{"compound": "(2×1)-reconstructed Si(100) surface with each dimer atom capped by a single H", "system": "etch step (*Si)SiBr3 + Br2(g) → *SiBr + SiBr4(g) (Br2 breaking the last Si-Si back bond; once the site has reacted with 2 HBr), A_cell = 1.18 nm²", "method": "rev-vdW-DF2//r2SCAN+rVV10", "remark": "not checked against measurements; may include the relief of strain in an etched pit", "E_rxn (non-interacting products minus non-interacting reactants) [eV]": -2.17}
{"compound": "reaction Ir(EtCp)(cod)* + H* → Ir(cod)* + EtCpH* on Ir(211)", "system": "EtCpH: 1-ethylcyclopentadiene, cod: 1,5-cyclooctadiene", "method": "optB88-vdW//rev-vdW-DF2", "remark": "this method puts whole depositions too far uphill; an adsorbate's ring lies on the surface, and has nearly left its metal", "Δ_rE for separately adsorbed species [eV]": -1.52}
{"compound": "reaction RuCl4* + AlH3* → AlH3Cl* + RuCl3* on the Al/Ru-terminated RuAl(110) surface", "method": "optB88-vdW//rev-vdW-DF2", "remark": "this method puts whole depositions too far uphill", "Δ_rE for separately adsorbed species [eV]": 0.71}
{"compound": "AlH2* + CuI* -> AlH2I* + Cu* on Al/Cu-terminated η2 CuAl (001) (lattice parameters b < c < a)", "method": "optB88-vdW//rev-vdW-DF2", "remark": "this method puts whole depositions too far uphill", "Δ_rE for separately adsorbed species [eV]": 0.37}
{"compound": "reaction Hf(HN(CH3)2)(N(CH3)2)2(NH2)(Cp)* → Hf(N(CH3)2)2(NH2)(Cp)* + HN(CH3)2* on Hf/N-terminated HfN(100)", "method": "rev-vdW-DF2", "remark": "this method puts whole depositions too far uphill", "Δ_rE for separately adsorbed species [eV]": -0.90}
{"compound": "fluorinated m-HfO2(-111) with 18.3 F/nm²", "system": "ligand transfer F* + CF3COOH → CF3COO* + HF, which hands CF3COO to a top Hf atom (originally bonded to 5 F and 3 O), 1.31 nm² slab cell", "method": "HSE06-D3(BJ)//r2SCAN+rVV10", "remark": "not checked against measurements; the ligand ends on another atom; the starting site has a lower form; the surface is metastable, as it has a lower form", "energy of the separated products relative to the separated reactants [eV]": -0.42}
{"compound": "reaction Rh(acac)(cod)* + O* → Rh(cyclo[CCH2CH2CHCHCH2CH2CH])(acac)* + OH* on Rh(100)", "system": "acac: acetylacetonate, cod: 1,5-cyclooctadiene", "method": "RPBE//rev-vdW-DF2", "remark": "this method puts whole depositions too far uphill", "Δ_rE for separately adsorbed species [eV]": -0.53}
{"compound": "Al(CH3CH(CH2)CH3)3F* → Al(CH3CH(CH2)CH3)2F* + CH3CH(CH2)CH3* on the Al-terminated D0₂₃ ZrAl3(110) surface", "method": "rev-vdW-DF2", "remark": "this method puts whole depositions too far uphill", "Δ_rE for separately adsorbed species [eV]": -0.32}
{"compound": "*Al(CH3)Cl → *AlCl + *CH3 on the Al-terminated (100) facet of NiAl", "method": "rev-vdW-DF2", "remark": "this method puts whole depositions too far uphill", "Δ_rE for separately adsorbed species [eV]": -0.46}
{"compound": "reaction H2O* → OH* + H* on Mo(110) with 1.1 toluene per nm² preadsorbed", "system": "slab cell with a surface area of 1.75 nm²", "method": "rev-vdW-DF2", "remark": "not checked against measurements", "Δ_rE for separately adsorbed species [eV]": -1.44}
{"compound": "reaction Al(dmap)* → Al* + dmap* on Al/Cu-terminated θ-CuAl2(101)", "system": "dmap: 1-dimethylamino-2-propoxide", "method": "RPBE//rev-vdW-DF2", "remark": "this method puts whole depositions too far uphill", "Δ_rE for separately adsorbed species [eV]": 0.58}
{"compound": "Cl-terminated Si0.5Ge0.5(100)-(2×1) surface with one Cl per dimer atom", "system": "etch step (*Ge)GeCl3 + *Ge-Cl → *Ge + *Ge + GeCl4(g) (GeCl4 leaving, with a neighbour's Cl; once the site has reacted with 2 Cl2), Ge site with initial bonds d(Ge–Cl) = 2.17, 2.17 and 2.18 Å, d(Ge–Ge) = 2.57 Å, A_cell = 1.22 nm²", "method": "r2SCAN+rVV10", "remark": "not checked against measurements; includes the strain of a crowded layer; one random arrangement of the alloy", "reaction energy with the adsorbed products as the final state [eV]": -0.49}
{"compound": "Al3O3N glass", "system": "reaction Al-O + NH3 → Al-NH2 + H-O of one molecule with one Al-O bond, one typical site, r(Al–O) = 1.98 Å, CN of attacked Al = 3 O + 2 N, CN of leaving O = 3 Al, θ(Al–O–Al) = 88°, 123° from the reacting bond", "method": "r2SCAN+rVV10", "remark": "this method missed its lab check on reaction energies; a learned potential made the glass; other bonds change too; the search is unsure in glasses with a metal", "net reaction energy E_rxn (reference: molecule in vacuum and empty glass matrix, negative values favorable) [eV]": 2.38}
{"compound": "slab of Ge(111) whose top-layer atoms are each capped with one H", "system": "etch step (*Ge)SiH2F → *GeH + SiHF(g) (SiHF leaving), A_cell = 1.25 nm²", "method": "r2SCAN+rVV10", "remark": "this method missed its lab check on desorption", "ΔE for the reaction giving separated products [eV]": 2.69}
{"compound": "the reaction Ru(Me-amd)2(CO)2* → Ru(CH3NC(CH3)NCH2)(Me-amd)(CO)2* + H* on Ru(0001)", "system": "Me-amd: N,N'-dimethylacetamidinate", "method": "r2SCAN+rVV10//rev-vdW-DF2", "remark": "this method puts whole depositions too far uphill", "Δ_rE for separately adsorbed species [eV]": -0.49}
{"compound": "Nb2O5 glass", "system": "reaction Nb-O + H2 → Nb-H + H-O of one molecule with one Nb-O bond, site selected as typical, Nb–O distance 2 Å, first shell of 6 O for the attacked Nb and 2 Nb for the leaving O, Nb–O–Nb = 163°", "method": "r2SCAN on r2SCAN+rVV10 geometries", "remark": "the same calculation in r2SCAN+rVV10 missed its lab check on reaction energies; a learned potential made the glass; other bonds change too; the search is unsure in glasses with a metal; reducing the cations instead may be far more favourable; the attacked bond doesn't fully break", "net reaction energy E_rxn (reference: molecule in vacuum and empty glass matrix, negative values favorable) [eV]": 1.28}
{"compound": "reaction Ti(CH3CH(CH3)O)2* + H* → Ti(CH3CH(CH3)O)* + CH3CH(CH3)OH* on Si/Ti-terminated Ti5Si3(0001)", "method": "RPBE//rev-vdW-DF2", "remark": "this method puts whole depositions too far uphill; the program warned about an electronic state", "Δ_rE for separately adsorbed species [eV]": 2.15}
{"compound": "reaction Zr(CH3O)(MeCp)(CH3)* → Zr(MeCp)(CH3)* + CH3O* on Si-terminated ZrSi2(021) (axes c < a < b)", "method": "RPBE//rev-vdW-DF2", "remark": "this method puts whole depositions too far uphill", "Δ_rE for separately adsorbed species [eV]": -0.35}
{"compound": "surface reaction SiI3CH3* → CH3* + SiI3* on the Si termination of HfSi(210) indexed with b < c < a", "method": "RPBE//rev-vdW-DF2", "remark": "not checked against measurements; an adsorbate has partly split", "Δ_rE for separately adsorbed species [eV]": 0.29}
{"compound": "β-ZrF4(100) slab with one ZrF4 unit added", "system": "ligand transfer F* + Sn(acac)2 → acac* + SnF(acac), which hands acac to the added Zr atom (originally bonded to 6 F), 1.54 nm² slab cell", "method": "HSE06-D3(BJ)//r2SCAN+rVV10", "remark": "not checked against measurements; the product has a lower form", "energy of the separated products relative to the separated reactants [eV]": -0.21}
{"compound": "reaction Co(Me-amd)* + H* → Co* + HMe-amd* on Co/Si-terminated CoSi2(110)", "system": "HMe-amd: N,N'-dimethylacetamidine, Me-amd: N,N'-dimethylacetamidinate", "method": "rev-vdW-DF2", "remark": "this method puts whole depositions too far uphill", "Δ_rE for separately adsorbed species [eV]": -0.23}
{"compound": "Cl atom transfer from adsorbed Al(CH3)2Cl to the Al-terminated Ni2Al3(10-11) surface, leaving Al(CH3)2*", "method": "rev-vdW-DF2", "remark": "this method puts whole depositions too far uphill", "Δ_rE for separately adsorbed species [eV]": -0.07}
{"compound": "α-cristobalite SiO2(101) with 4.9 single silanols per nm²", "system": "reaction O-Hf(OiPr)3* → O-Hf(OH)(OiPr)2* + MeCH=CH2 (alkene elimination; following O-H* + Hf(OiPr)4 → O-Hf(OiPr)3* + iPrOH; the grafted Hf is bonded to one O and one OH of the surface), 1.63 nm² cell", "method": "HSE06-D3(BJ)//r2SCAN+rVV10", "remark": "not checked against measurements", "energy of reaction including desorption of the gaseous product [eV]": 1.08, "E_rxn to the separated products, at the best site found [eV]": 0.92, "ΔE to the adsorbed products (before desorption) [eV]": 0.52, "energy change on desorption of the product molecule (adsorbed → gas) [eV]": 0.56}